Calculated properties

According to r2SCAN, the 197Au Mössbauer spectrum of ZrCuAu (I4mm) has a quadrupole splitting ΔE_Q of Au of -0.40 mm/s, a main component V_zz of the EFG tensor at Au of -3.77 ×10²¹ V/m² and an EFG asymmetry parameter η at the Au site of 0.00. According to r2SCAN, BaTiCuAs2 (No. 119) has a magnetic Curie temperature of 137 K. According to r2SCAN, SmOs2B2 (Fddd) has a main component V_zz of the EFG tensor at Os of 32.6 ×10²¹ V/m², an EFG asymmetry parameter η at the Os site of 0.60, a modulus of the osmium nuclear quadrupole coupling e²Qq/h of 678 MHz and a highest nuclear quadrupole resonance frequency of osmium of 359 MHz. At the HSE06 with spin–orbit coupling level, holes in La2SiO5 (C2/c) (remark: The holes are so heavy that they may hop rather than move in bands, which the calculation assumes) shows a (PF/τ)_max (300 K) of 6.5 ×10¹⁰ W/(m K² s), a (PF/τ)_max (600 K) of 8.4 ×10¹⁰ W/(m K² s) and a (PF/τ)_max (900 K) of 9.1 ×10¹⁰ W/(m K² s). At the r2SCAN with spin–orbit coupling level, KYTe2 (No. 166) shows an intrinsic carrier concentration n_i at T = 600 K of 1.4e+14 cm^-3. According to HSE06, SrLaNb2O8 (I-4) has a theoretical bandgap of 0.10 eV. At the r2SCAN with HSE06 band edges level, interstitial cadmium in Cd3(AsO4)2 (cadmium arsenate) (No. 14) (remark: further charges may be stable) shows a charge-state transition level (+1/0) referenced to the VBM of 3.47 eV. According to r2SCAN, Rb2USi4O12 (P-1) (at 300 K) has a percentage of the inverse lifetime of heat-carrying phonons due to four-phonon collisions of 13 and a percentage of κ_lat carried by phonon coherences of 48. According to r2SCAN, IrPdB (No. 11) has a main component V_zz of the EFG tensor at Ir of -25.1 ×10²¹ V/m², an EFG asymmetry parameter η at the Ir site of 0.35, a modulus of the iridium nuclear quadrupole coupling e²Qq/h of 496 MHz, a highest nuclear quadrupole resonance frequency of iridium of 253 MHz and an EFG asymmetry parameter η at the Pd site of 0.65. According to r2SCAN, SnSb3(PO4)4 (No. 6) has a magnetic moment per atom of 0.00 μ_B/atom. According to r2SCAN, BaMg12Au6 (No. 166) has a modulus of the gold nuclear quadrupole coupling e²Qq/h of 106 MHz and a highest nuclear quadrupole resonance frequency of gold of 53.2 MHz. At the r2SCAN level, the Mössbauer hyperfine parameters of 197Au in Mg6Ir2Au (No. 164) shows a quadrupole splitting ΔE_Q of Au of 0.27 mm/s, a main component V_zz of the EFG tensor at Au of 2.56 ×10²¹ V/m² and an EFG asymmetry parameter η at the Au site of 0.00.